Calculated properties

According to ωB97M-V//ωB97X-D3(BJ), the gas-phase dissociative electron attachment e⁻ + WFCl3 → WFCl2⁻ + Cl (remark: not checked against measurements; a ground state's spin is unsure) has an Eth (thermochemical, 0 K) of 2.30 eV.

According to ωB97M-V//ωB97X-D3(BJ), the gas-phase ion-pair formation e⁻ + 2-C5F8 → CF3CFCCCF3⁺ + F⁻ + e⁻ (parent molecule: octafluoro-2-pentyne) (remark: not checked against measurements) has an Eth (thermochemical, 0 K) of 10.37 eV.

At the r²SCAN-D4//ωB97X-D3(BJ) level, F-atom loss on electron ionization of gaseous InF(OH) (products: In(OH)⁺ + F + 2 e⁻) (remark: not checked against measurements) shows an Eth (thermochemical, 0 K) of 12.01 eV.

According to CCSD(T)//ωB97X-D3(BJ), the loss of I⁻ from MoO2ClI on gas-phase electron attachment to leave neutral MoO2Cl (remark: not checked against measurements; some of this molecule's thresholds have a large triples correction) has an Eth (thermochemical, 0 K) of -0.09 eV.

According to PBE0-D3(BJ)//ωB97X-D3(BJ), F-atom loss on electron ionization of gaseous TiF2(OH)2 (products: TiF(OH)2⁺ + F + 2 e⁻) (remark: not checked against measurements) has an Eth (thermochemical, 0 K) of 13.57 eV.

At the r²SCAN-D4//ωB97X-D3(BJ) level, the gas-phase dissociative electron attachment e⁻ + HOI → IO⁻ + H (remark: not checked against measurements) shows an Eth (thermochemical, 0 K) of 1.71 eV.

According to CCSD(T)//ωB97X-D3(BJ), the gas-phase ion-pair formation e⁻ + i-C4H10 → iPr⁺ + CH3⁻ + e⁻ (parent molecule: isobutane) (remark: not checked against measurements) has an Eth (thermochemical, 0 K) of 11.07 eV.

According to ωB97M-V//ωB97X-D3(BJ), the gas-phase dissociative electron attachment e⁻ + CoOCl2 → CoCl2 + O⁻ (remark: not checked against measurements; unsure, as CCSD(T) disagrees) has an Eth (thermochemical, 0 K) of -0.18 eV.